DFT results

clean Mo(211) surface after uptake of 4.1 N atoms/nm², 0.97 nm² supercell by r2SCAN+rVV10 (remark: a rebuilt layer, which a real surface needn't reach; from a provisional projection; r2SCAN+rVV10's magnetism here may be an artefact) → mean N-Mo ICOHP for added N bonded to 4 Mo -4.29 eV, ICOBI-derived mean bond order of N–Mo bonds formed by added N having 4 Mo in the first coordination shell 0.63